Simulation summary

aqueous-phase displacement of H2O from the [InCl(H2O)5]²⁺ ion by Cl⁻ to form [InCl2(H2O)4]⁺ / LC-ωPBE-D3(BJ)/SMD//B3LYP-D4 with no outer waters (remark: the same calculation in ωB97M-V/SMD missed its lab check; the method's mean absolute error on like measurements is 8.8 log units) / log10 of the association constant at 25 °C: 12.7
reaction of [Sn(H2O)5]²⁺ with C2H8N2 in water to give [Sn(C2H8N2)(H2O)2]²⁺ and 3 H2O, ligand, in any protonation state: ethylenediamine / ωB97M-V/C-PCM//B3LYP-D4 with no outer waters (remark: the same calculation in ωB97M-V/SMD missed its lab check) / log10 of the association constant at 25 °C: 16.9